DFT results

When Ba4Br2C2ClIN4 in No. 1 is calculated with PET-MAD-S 1.6 (machine-learned potential), the Voigt–Reuss–Hill shear modulus is 10.97 GPa, the VRH-averaged elastic modulus E is 29.56 GPa, the highest phonon frequency at q = 0 for the cell used in the calculation is 1936 1/cm, the ΔE_mix vs. Cm Ba2CN2BrI and Cm Ba2CN2BrCl is 5.144 meV atom⁻¹, the Poisson's ratio (Hill) is 0.347 and the aggregate compressional wave velocity VP is 3.364 km/s.
When Ir_Os in H6Li4Os in No. 167 (1 of 4 replaced) is calculated with optB88-vdW (remark: doubtful: it includes the strain energy of another functional's geometry), the substitutional energy is 0.41 eV.
When Ge11Sn in No. 25 is calculated with GFN1-xTB (tight binding), the D(E) averaged from about 0.4 eV below to about 0.4 eV above EF is 0.069 states/eV per atom.
When Ga2S2Te in No. 9 is calculated with HSEsol, the computed lowest direct bandgap is 2.585 eV and the directionally averaged hole effective mass (harmonic mean) is 0.639 m_0.
We ran r2SCAN+D3(BJ) on Mo substituting for Ga in GaS in R-3m (1 in 14) and found that its substitutional energy is 3.11 eV.
We ran vdW-DF2 on neutral Li_i in Cs2F6FeRb in No. 225 (30-atom supercell) and found that its cell spin magnetic moment is 14 μ_B and its maximum site-projected spin moment is 4.050 μ_B.
When the (110) surface of Ag2F8PdSn in No. 2 (3.7-Å-thick slab) is calculated with r2SCAN, the surface energy is 0.13 J m⁻².
When S_O in Cs4O4Ru in No. 87 (1 of 16 replaced) is calculated with BEEF-vdW (remark: not the ground state), the cell spin magnetic moment is 8 μ_B and the maximum site-projected spin moment is 1.307 μ_B.
We ran HSE06 on the (100) surface of Bi4Sc5Te in No. 87 (9.3-Å-thick slab) and found that its computed E_gap is 0.00 eV.
We ran r2SCAN+D4 on the (100) surface of Mg3SSe2 in No. 71 (9.5-Å-thick slab) and found that its IP is 5.04 eV.
We ran PBEsol on B substituting for Cu in SrCu2O2 in I41/amd (1 in 12) and found that its substitutional energy is -0.56 eV.
We ran EAM (force field) on Ta2TiNi3Al18 in C2 and found that its polycrystalline shear wave velocity is 2.544 km/s and its Debye temperature derived from elastic moduli is 337.2 K.
When the (110) surface of IrNi5 in C2/m (12.8 Å film) is calculated with PBEsol, the D(E) averaged from about 0.2 eV below to about 0.2 eV above EF is 1.686 states/eV per atom, the spin polarization near the Fermi level is -35.00 % and the maximum site-projected spin moment is 0.657 μ_B.
When Ba5Ca in No. 189 is calculated with r2SCAN, the volume is 61.4 Å³ per atom.
When Y4CSn2 in I4/mmm is calculated with SevenNet-l3i5 (machine-learned potential) (remark: without LO-TO splitting), the ω_max(Γ) is 421 1/cm.
When W substituting for Ti (14-fold site) in Ti2Pt2Cu2InAl in P-4m2 (1 in 8) is calculated with r2SCAN, the substitutional energy is 2.69 eV.
We ran r2SCAN on the (110) surface of Co3Al in Fm-3m (7.9 Å film) and found that its D(E) averaged from about 0.2 eV below to about 0.2 eV above EF is 0.538 states/eV per atom, its spin polarization near the Fermi level is -42.45 % and its maximum site-projected spin moment is 2.176 μ_B.
We ran HISS on the (110) surface of Sc3AgIn2 in P4/mmm (4.7 Å film) and found that its work function Φ is 3.77 eV.
When the (001) surface of Y5Ir2 in C2/c (7.1 Å film) is calculated with HSE06, the computed E_gap is 0.00 eV.
When B3P2Sb in No. 156 is calculated with LDA, the computed occupied-unoccupied gap is 0.080 eV.
When Pd_Ni (11-fold site) in Ni2YZn in No. 51 (12.5% Pd substitution) is calculated with r2SCAN, the D(E) averaged from about 0.4 eV below to about 0.4 eV above EF is 0.663 states/eV per atom.
When an atomically thin sheet of epsilon-indium(II) selenide (layer number N = 1) is calculated with r2SCAN+D3(BJ), the IP is 6.24 eV.
When neutral V_C (site 4 of 4) in C7NbZr6 in No. 166 (42-atom supercell) is calculated with HSE06, the D(E) averaged from about 0.4 eV below to about 0.4 eV above EF is 0.180 states/eV per atom.
We ran MACE-MPA-0 (machine-learned potential) on the (101) surface of GaRuSr in No. 129 (11.3-Å-thick slab) and found that its surface energy is 0.90 J m⁻².
We ran LDA on Au_Mg in In9Mg2Sr in No. 123 (1 of 8 replaced) and found that its D(E) averaged from about 0.4 eV below to about 0.4 eV above EF is 0.436 states/eV per atom.
When the (010) surface of Bi2O4Zn in No. 12 (3.4-Å-thick slab) is calculated with PBEsol, the surface energy is 0.44 J m⁻².
We ran rVV10 on neutral V_Ga (site 1 of 4) in Ga4In4SSe7 in No. 1 (32-atom supercell) and found that its computed maximum gap around the Fermi energy is 0.301 eV and its computed occupied-unoccupied gap is 0.000 eV.
We ran r2SCAN+rVV10 on Pd3Te2 in No. 155 and found that its enthalpy of formation is -0.39 eV per atom.
We ran PBEsol on Al4As3N in No. 5 and found that its D(E) averaged from about 0.4 eV below to about 0.4 eV above EF is 0.149 states/eV per atom.
We ran HSE06 on neutral V_Lu in Cu2LuO2ScSe2 in No. 99 (32-atom supercell) (remark: doubtful: the run may have ended in a false, metastable or unconverged electronic or spin state) and found that its computed maximum gap around the Fermi energy is 2.197 eV and its computed occupied-unoccupied gap is 0.000 eV.
When CrMg6S8 in No. 225 is calculated with PBEsol+DMFT, the maximum long-time d-shell magnetic moment in the paramagnetic phase is 2.982 μ_B and the max. d-shell μ_inst is 3.235 μ_B.
We ran PBEsol on Al2Fe3 in No. 43 and found that its volume is 12.1 Å³ per atom.